Q: What does PBEsol give for GdCr2Ge2 (space group I4/mmm)?
A: The density of states within about 0.2 eV of the Fermi level is 0.957 states/eV per atom and the largest spin moment on one atom is 6.793 μB.

Q: What does WC give for PtHg₂ (space group No. 123) (+3% uniaxial strain along [110])?
A: The density of states within about 0.2 eV of the Fermi level is 0.339 states/eV per atom.

Task: estimate the PBEsol result for MnCoPt6 (space group P4/mmm).
Answer: density of states within about 0.2 eV of the Fermi level 1.198 states/eV per atom, spin polarisation near the Fermi level -24.06 % and largest spin moment on one atom 3.691 μB

Q: What does LDA give for ScTi6Mo (space group P-6m2)?
A: The density of states within about 0.2 eV of the Fermi level is 1.320 states/eV per atom.

Q: What does MS2 give for α-Ta₂C (-2% biaxial strain in the (0001) plane)?
A: The density of states within about 0.2 eV of the Fermi level is 0.215 states/eV per atom, the energy relative to the unstrained cell is 21.35 meV/atom and the mean in-plane stress, positive in tension is -12.67 GPa.

Q: What does PBE give for InAlNSb (space group P3m1) (+2% uniaxial strain along [0001], other dimensions held)?
A: The density of states within about 0.2 eV of the Fermi level is 0.243 states/eV per atom, the energy relative to the unstrained cell is 3.574 meV/atom and the uniaxial stress, positive in tension is 2.515 GPa.

Q: What does PBE give for VPtSSe3 (space group P3m1) (-1.5% biaxial strain in the (0001) plane)?
A: The density of states within about 0.2 eV of the Fermi level is 0.436 states/eV per atom, the spin polarisation near the Fermi level is 73.14 % and the largest spin moment on one atom is 1.665 μB.

Q: What does SCAN give for TiTaWSi₆ (space group No. 3) (-3% uniaxial strain along [001])?
A: The density of states within about 0.2 eV of the Fermi level is 0.313 states/eV per atom.

Q: What does SCAN give for Al₄TeSeS₂ (space group No. 42)?
A: The density of states within about 0.2 eV of the Fermi level is 0.095 states/eV per atom.

Q: What does r2SCAN give for ZrCuSiAs (space group P4/nmm) (-1% biaxial strain in the (001) plane)?
A: The density of states within about 0.2 eV of the Fermi level is 0.164 states/eV per atom, the energy relative to the unstrained cell is 2.732 meV/atom and the mean in-plane stress, positive in tension is -2.620 GPa.

Q: What does WC give for B1 LaTe (+0.75% biaxial strain in the (110) plane)?
A: The density of states within about 0.2 eV of the Fermi level is 0.676 states/eV per atom, the mean Fermi velocity is 6.740 10⁵ m/s, the energy relative to the unstrained cell is 1.208 meV/atom and the mean in-plane stress, positive in tension is 0.711 GPa.

Task: estimate the PBEsol result for In₄NAs₃ (space group No. 160).
Answer: density of states within about 0.2 eV of the Fermi level 0.104 states/eV per atom

Task: estimate the PBEsol result for Pd₂MnPt₃Ni₂ (space group No. 65).
Answer: density of states within about 0.2 eV of the Fermi level 1.383 states/eV per atom, spin polarisation near the Fermi level -21.17 % and largest spin moment on one atom 3.432 μB

Task: estimate the LDA result for Li₂PtPdZn₄ (space group No. 166) (-1% uniaxial strain along [11-20]).
Answer: density of states within about 0.2 eV of the Fermi level 0.296 states/eV per atom, energy relative to the unstrained cell 0.195 meV/atom and uniaxial stress, positive in tension -0.471 GPa

Q: What does AM05 give for niccolite (NiAs)?
A: The density of states within about 0.2 eV of the Fermi level is 0.588 states/eV per atom and the mean Fermi velocity is 5.265 10⁵ m/s.

Task: estimate the PBEsol result for Cr2Tl (space group I4/mmm) (+0.5% uniaxial strain along [001]).
Answer: density of states within about 0.2 eV of the Fermi level 0.931 states/eV per atom, mean Fermi velocity 2.968 10⁵ m/s, energy relative to the unstrained cell 0.048 meV/atom and uniaxial stress, positive in tension 0.325 GPa

Task: estimate the LDA result for InGaNAs (space group R3m) (-3% biaxial strain in the (0001) plane).
Answer: density of states within about 0.2 eV of the Fermi level 0.127 states/eV per atom

Q: What does PBEsol give for TiN (-1% biaxial strain in the (110) plane)?
A: The density of states within about 0.2 eV of the Fermi level is 0.396 states/eV per atom, the mean Fermi velocity is 7.406 10⁵ m/s, the energy relative to the unstrained cell is 4.358 meV/atom and the mean in-plane stress, positive in tension is -6.622 GPa.

Task: estimate the SCAN result for In₃GaN₃Sb (space group No. 25).
Answer: density of states within about 0.2 eV of the Fermi level 0.126 states/eV per atom

Task: estimate the PBE result for β-Ti (at 1.5 GPa).
Answer: density of states within about 0.2 eV of the Fermi level 2.257 states/eV per atom and mean Fermi velocity 3.011 10⁵ m/s

Q: What does PBE give for SnTiC2 (space group R-3m) (-3.6% biaxial strain in the (0001) plane, other dimensions held)?
A: The density of states within about 0.2 eV of the Fermi level is 0.228 states/eV per atom, the mean Fermi velocity is 5.515 10⁵ m/s, the energy relative to the unstrained cell is 50.31 meV/atom and the mean in-plane stress, positive in tension is -20.16 GPa.

Task: estimate the PBE result for a nanosheet of HfZrVSe₆.
Answer: density of states within about 0.2 eV of the Fermi level 0.572 states/eV per atom, spin polarisation near the Fermi level 26.62 % and largest spin moment on one atom 2.314 μB

Q: What does r2SCAN give for IrPt₃Ge₂Si₂ (space group No. 6) (+3% biaxial strain in the (001) plane)?
A: The density of states within about 0.2 eV of the Fermi level is 0.263 states/eV per atom.

Q: What does rVV10 give for Zr4Cu4HgGe (space group Cmmm) (+1% biaxial strain in the (010) plane)?
A: The density of states within about 0.2 eV of the Fermi level is 0.803 states/eV per atom.